Q: What does HISS give for Te on O's site in monoclinic HfO2 (P21/c) (on the O site with 3 Hf neighbours at a mean 2.08 Å, net spin 1 μB at charge +3 and 0 μB at charge +2, in a metastable form at charge +3) (remark: it has rearranged away from the named sites; one charge is never the lowest (negative U); such values missed their lab check)?
A: The emission bandwidth at 0 K for electron capture by a center of charge +3 is 0.54 eV.